DFT results

Calculations on vacancy-ordered double perovskite rubidium hexachloropalladate(IV) [Fm-3m, no. 225] with GGA-PBEsol (remark: doubtful) yield a static dielectric constant of 6.7. Calculations on fluorite calcium difluoride with GGA-PBEsol yield a static dielectric constant of 7.8. Experiment gives it a static permittivity of 6.8 (fluorite, 298 K, colourless).